Computed values

PET-MAD-S 1.6 (machine-learned potential) predicts that dhcp Al (P63/mmc before relaxation) has an elastic constant C44 of 25.32 GPa, a Poisson's ratio (Hill average) of 0.336, a longitudinal speed of sound in a polycrystal of 6.769 km/s, a transverse speed of sound in a polycrystal of 3.365 km/s and an elastic Debye temperature of 446.3 K. In experiments on Al (Fm-3m), the Poisson's ratio is 0.33 (>99.5% pure), the longitudinal speed of sound is 6.26 km/s (293 K, isotropic solid), the transverse speed of sound is 3111 m/s (isotropic, derived from tabulated elastic moduli) and the Debye temperature is 428 K (referred to 0 K). r²SCAN predicts that B2 MnPd (Pm-3m, No. 221) (remark: not the ground state; doubtful) has a mean Fermi velocity of 5.435 10⁵ m/s. r²SCAN predicts that Zn2HgSTe2 (P3m1) has a volume of 27.7 Å³/atom. HSE06@PBE gives SnO (tin oxide) (Cmc2₁, No. 36) (under 2 GPa pressure) a calculated smallest direct gap of 2.099 eV. When SnO (P4/nmm) at ambient pressure is measured, the smallest direct gap is 2.27 eV.